DFT results

With r2SCAN meta-GGA, we obtain for Tl₂MoO₄ (thallium(I) molybdate) (C2) (remark: signs depend on the cell's orientation) a Pockels coefficient (r52) of 0.67 pm/V and a Pockels coefficient (r41) of 0.51 pm/V. With r2SCAN meta-GGA, we obtain for Ag₂Zn₂TeO₆ (C2/m) an electronic permittivity of 4.06, an ionic permittivity of 4.41, a refractive index of 2.02, a birefringence of 0.044, a reflectance below the gap of 0.114 and an electronic polarisability of 18.5 Å³ per formula unit. Calculations on holes in the valence band of Nb₂O₅ (niobia) (P2₁/m) with HSE06+SOC yield a Seebeck coefficient at 300 K (doping 1e+18 per cm³) of 669 μV/K, a Seebeck coefficient at 300 K (doping 1e+19 per cm³) of 471 μV/K, a Seebeck coefficient at 300 K (doping 1e+20 per cm³) of 279 μV/K and a Seebeck coefficient at 300 K (doping 1e+21 per cm³) of 132 μV/K. Calculations on Mg14FeCrO16 (Pmmm) with r2SCAN+U and HSE06 yield an electronic permittivity of 3.21, an ionic permittivity of 7.29, a refractive index of 1.79, a birefringence of 0.011, a reflectance below the gap of 0.081 and an electronic polarisability of 30.7 Å³ per formula unit.